Computed values

Crystal	Space group	Case	Method	Remark	Result
rhombohedral Al4C3	R-3m	+1.6% biaxial strain in the (0001) plane, other dimensions held	PBE+D3	-	directionally averaged hole effective mass (harmonic mean) 0.760 m₀; elastic strain energy 7.928 meV atom⁻¹; mean biaxial stress (tension positive) 6.708 GPa
B3P2As	I-4m2	uniaxially strained by +0.5% along [100]	GGA-PBEsol	-	directionally averaged hole effective mass (harmonic mean) 0.262 m₀; elastic strain energy 0.316 meV atom⁻¹; tension-positive uniaxial stress 1.754 GPa
Ga7Te10	R32	pressurized to 8 GPa	r²SCAN	-	directionally averaged hole effective mass (harmonic mean) 1.102 m₀
KFeCr2O8	C2/m	biaxially strained by -1% in the (001) plane	GGA-PBE	-	directionally averaged hole effective mass (harmonic mean) 2.744 m₀; maximum atom-resolved spin moment 3.876 μB; elastic strain energy 1.032 meV atom⁻¹; mean biaxial stress (tension positive) -0.833 GPa
KLaHf2O6	Pmm2	-	r²SCAN	doubtful	directionally averaged hole effective mass (harmonic mean) 1.647 m₀
Bi2FeAlO6	R3	ε_biax = +3% in the (0001) plane, all other strains zero	vdW-DF-cx	not the ground state; doubtful	directionally averaged hole effective mass (harmonic mean) 4.463 m₀
ordered LiTa0.5Nb0.5O3	R3	-	RPBE	-	directionally averaged hole effective mass (harmonic mean) 2.012 m₀
rhombohedral BiFeO3	R3c	at 5 GPa	PBEsol+U	doubtful	directionally averaged hole effective mass (harmonic mean) 1.477 m₀